Calculated properties

tetragonal Co1 Fe2 Ni1 Sn4 Zr4 in P4; PBEsol; magnetic moment 0.15 μB/atom